First-principles data

compound; space group; theory; magnitude of m_s(Hf) with SOC [μ_B]; magnitude of m_s(Zr) with SOC [μ_B]; total spin mag. moment incl. SO coupling [μB per formula unit]
Hf3Zn8Zr; P3m1, No. 156; r²SCAN; 0.62; 0.76; 4.45